DFT results

MnRu3 [P4/mmm], on the lattice of MnFe3 by PBEsol => mean distance to the nearest neighbour 2.369 Å, mean distance from the Ru site to its 8 nearest neighbours 2.437 Å